First-principles data

DFT-r2SCAN run on SbFeO3 (R3m), uniaxially strained by +1.5% along [0001] finished: lattice constant a = 5.623 Å, lattice constant c = 7.227 Å, calculated density = 5.679 g/cm³, mean nearest-neighbour distance = 1.940 Å, shortest bond length from Fe to its first coordination sphere = 1.918 Å, maximum first-shell bond length around iron = 1.918 Å
DFT-PBE run on Ba2TiVS6 (P-3m1) (remark: doubtful: it includes the strain energy of another functional's geometry) finished: ΔEf = -1.5 eV atom⁻¹
r2SCAN+rVV10 run on AlB3N4 (P-6m2) finished: V/N = 11 Å³/atom
GFN1-xTB (tight binding) run on ordered InP0.5As0.5 (P-4m2), uniaxially strained by +1% along [100] finished: total energy per atom referenced to zero strain = 0.467 meV per atom, applied uniaxial stress (σ > 0 for tension) = 0.555 GPa